{"formula": "gaseous Rh(hfac)(CO)", "case": "name: carbonyl(hexafluoroacetylacetonato)rhodium", "xc": "binary-encounter-Bethe (BEB) theory on Hartree-Fock orbitals with an ωB97M-V threshold", "remark": "not checked against measurements; Hartree-Fock's electronic state may differ from DFT's", "electron-impact ionisation rate coefficient for Maxwellian electrons at kT = 2 eV [m³/s]": 4.8e-16, "electron-impact ionisation rate coefficient for Maxwellian electrons at kT = 3 eV [m³/s]": 3.3e-15, "electron-impact ionisation rate coefficient for Maxwellian electrons at kT = 5 eV [m³/s]": 2e-14, "electron-impact ionisation rate coefficient for Maxwellian electrons at kT = 10 eV [m³/s]": 1.2e-13}
{"formula": "single Y atom on freestanding pristine monolayer WS2 in the 1H phase", "xc": "HSE06+rVV10 on r2SCAN+rVV10 geometries", "remark": "the same calculation in r2SCAN+rVV10 missed its lab check", "−ΔE_ads at the most stable site, relative to the free atom [eV]": 1.84, "energy at the top of the pass-through barrier, relative to the atom far from the sheet [eV]": 3.06}
{"formula": "HfO2:Er (Pca2₁, 6.25% cation-site substitution, 1.56% of O sites vacant for charge balance)", "case": "biaxially strained (-2%) (001) film, one Hf30Er2O63 special quasi-random supercell, monodomain state, direction 1 the long axis and direction 3 the polar axis, with P measured from fluorite", "xc": "r2SCAN+rVV10", "remark": "not checked against measurements", "elastic constant C44 [GPa]": 96, "elastic constant C55 [GPa]": 97, "elastic constant C66 [GPa]": 142}
{"formula": "an isolated pair of neutral Ge and I atoms", "case": "lowest electronic state found, the interaction energy over the bare nuclei's repulsion", "xc": "scalar-relativistic r2SCAN", "remark": "not checked against measurements", "screening function Φ(R = 0.3 Å)": 0.124, "screening function Φ(R = 0.35 Å)": 0.0978, "screening function Φ(R = 0.4 Å)": 0.0787, "screening function Φ(R = 0.45 Å)": 0.0623, "screening function Φ(R = 0.5 Å)": 0.0499, "screening function Φ(R = 0.6 Å)": 0.0336}
{"formula": "cubic InAs", "sg": "F-43m, cubic", "case": "stretched along [110], otherwise unconstrained", "xc": "PBEsol", "σ_true (tension, ε = 15%) [GPa]": 7.46, "σ_true (tension, ε = 17.5%) [GPa]": 8.02, "σ_true (tension, ε = 18.9%) [GPa]": 8.06, "σ_true (tension, ε = 20%) [GPa]": 8.05, "σ_true (tension, ε = 21.2%) [GPa]": 7.85, "σ_true (tension, ε = 22.5%) [GPa]": 7.20}
{"formula": "MgO bulk phase", "sg": "Fm-3m", "case": "etch reaction MgO(s) + 2 HCl(g) + CO(g) → MgCl2(CO)(g) + H2O(g)", "xc": "r2SCAN+rVV10", "ΔE_rxn per atom removed (overall reaction) [eV]": 1.03}
{"formula": "free-standing HfO2 slab (parent phase: polar orthorhombic Pca21, orientation: (011), cation layers: 16)", "case": "polar axis along c, clean surfaces, labeled by the as-cut polarization", "xc": "r2SCAN+rVV10", "remark": "not checked against measurements; the film left that phase as it relaxed, and what it became depends on the search; the phase may yet survive in DFT; a lower form may have been missed", "excess stress per surface in the direction of the 5.22 Å cell edge (positive values tensile) [N/m]": -9.15, "half the slab's total excess 2D stress perpendicular to the 5.22 Å lattice vector (tensile positive) [N/m]": 15.71, "magnitude of the excess shear stress per face along the 5.22 Å cell edge [N/m]": 0.02}
{"formula": "gas-phase dissociative electron attachment e⁻ + Se(OH)(OiPr) → Se(OH)⁻ + OiPr", "xc": "PBE0-D3(BJ)//ωB97X-D3(BJ)", "remark": "not checked against measurements", "thermochemical reaction threshold ΔE(0 K) [eV]": 0.72}